r2SCAN on HSE06 geometries predicts that a N<sub>B</sub>-C<sub>B</sub> pair in h-BN (at the measured lattice, charge 0, spin 1/2, about C1 symmetry, nucleus: N with 2 N at 1.40 to 1.41 Å, part of the defect and with the most spin) has an e²Qq/h (¹⁴N) of 4.47 MHz and a Voronoi spin population of the atom of 0.649 electrons. r2SCAN on HSE06 geometries gives Os on Si's site in β-Si3N4 [P63/m] (charge +1, spin 1/2, about Cs symmetry, nucleus: N with 2 Si at 1.75 Å and 1 Os at 1.96 Å, 1.96 Å from the atom with the most spin) an e²Qq/h (¹⁴N) of -2.84 MHz and a Voronoi spin population of the atom of 0.031 electrons. r2SCAN on HSE06 geometries gives a V<sub>N</sub>-In<sub>Ga</sub> pair in GaN (charge 0, spin 1/2, about Cs symmetry, nucleus: N with 4 Ga at 1.93 to 1.96 Å, 3.85 Å from the atom with the most spin, mean of 2 alike) an e²Qq/h (¹⁴N) of 0.41 MHz and a Voronoi spin population of the atom of 0.023 electrons. r2SCAN on HSE06 geometries predicts that a Ge<sub>Al</sub>-C<sub>N</sub> pair in AlN (charge +1, spin 1/2, about Cs symmetry, nucleus: N with 4 Al at 1.89 to 1.91 Å, 3.02 Å from the atom with the most spin, mean of 2 alike) has an e²Qq/h (¹⁴N) of 0.30 MHz and a Voronoi spin population of the atom of 0.056 electrons.